Simulation summary

When AuCuInSn in No. 156 is calculated with DFT-LDA (remark: doubtful: it includes the strain energy of another functional's geometry), the AuCuSn₂–AuCuIn₂ mixing energy (P3̄m1 endmembers as reference) is -14.49 meV per atom.